crystal, symmetry, case, method, remark, maximum eigenvalue of the atom's 3×3 on-site Hessian block (all other atoms frozen) [eV/Å²], on-site force constant along the intermediate principal axis (all other atoms fixed) [eV/Å²], on-site force constant along the softest direction (all other atoms fixed) [eV/Å²]
wurtzite gallium mononitride, P6_3mc, "Na-for-Ga substitution, charge -1, Cs but nearly C3v symmetry, atom: the defect's Na, with 4 N as neighbours", r²SCAN, a nearby empty level may soften the modes too much, 8.64, 7.99, 7.21
bixbyite yttrium sesquioxide, -, "Ge-Si pair (Ge_{Y}–Si_{Y}), charge -2, C1 symmetry, atom: the defect's Si, with 3 O and 1 Ge as neighbours", r²SCAN, -, 37.7, 30.3, 20.1
hexagonal lanthanum sesquioxide, -, "Al-N pair (Al_{La}–N_{O}), charge -1, at a 4-fold site of O, C1 but nearly Cs symmetry, atom: the defect's N, with 1 Al, 3 La and 1 O as neighbours", r²SCAN, -, 20.2, 8.90, 6.90